Simulation summary

At the DFT (PBEsol) level, the (100) surface of Pt8PdAl2 [C2/m] (13.3 Å film) shows a density of states within about 0.2 eV of the Fermi level of 0.782 states/eV per atom. According to hybrid DFT (HSE06), the (11-20) surface of Ba$_2$Pt [No. 166] (film 6.8 angstroms in thickness) has a density of states within about 0.2 eV of the Fermi level of 0.473 states/eV per atom.